| crystal | system | theory | remark | result |
|---|---|---|---|---|
| an interstitial O at the 180° domain wall on (010) in polar orthorhombic (Pca21) Hf0.5Zr0.5O2 | with the tetragonal pattern reversed and the polar layers in register, which is locally Pbca, cations ordered in planes that alternate along c, charge -2, defect at (0.5, 0, 1) of the non-polar parent's cell, one defect per 53 Å² of wall | r2SCAN+rVV10 | not checked against measurements; the defect partly reverses its neighbours; the defect changes its form as the wall passes; uncorrected for its images' field, which can attract the wall | magnitude of the energy change of the defect from one domain to the other 0.001 eV |
| pair of neutral Cd and Hg atoms in vacuum | lowest state found, E(AB) − E(A) − E(B) | scalar-relativistic r2SCAN | not checked against measurements | interaction energy ΔE<sub>int</sub> at 0.9 Å 503.9 eV; interaction energy ΔE<sub>int</sub> at 1 Å 323.2 eV; interaction energy ΔE<sub>int</sub> at 1.1 Å 210.2 eV; interaction energy ΔE<sub>int</sub> at 1.2 Å 138.9 eV; interaction energy ΔE<sub>int</sub> at 1.3 Å 92.67 eV; interaction energy ΔE<sub>int</sub> at 1.4 Å 61.59 eV |
| ZrSiO<sub>4</sub> in non-crystalline form | reaction Zr-O + H2O → Zr-OH + H-O of one molecule with one Zr-O bond, at the bond giving the lowest saddle point located | r2SCAN on r2SCAN+rVV10 geometries | barely checked against measurements; a learned potential made the glass; probably about 0.2 eV too low, to judge by coupled cluster on molecules; the search is unsure in glasses with a metal; the attacked bond doesn't fully break | E<sub>a</sub> (from the molecule's lowest state next to the bond) 0.40 eV |
| zinc- and titanium-codoped wurtzite AlN, with 4.17% and 4.17% of cation sites occupied, respectively | 0 GPa, Al<sub>44</sub>Zn<sub>2</sub>Ti<sub>2</sub>N<sub>48</sub> quasirandom supercell, single configuration | r2SCAN+rVV10 | this method missed its lab check | thickness coupling coefficient kt² 7.0 % |